{"formula": "monoclinic CaBiS2I", "sg": "C2/m, no. 12", "xc": "HSE06", "volume per atom [Å^3/atom]": 29.5}
{"formula": "monoclinic Ba2SrWO6", "sg": "C2/m, no. 12", "xc": "r2SCAN", "volume per atom [Å^3/atom]": 15.8}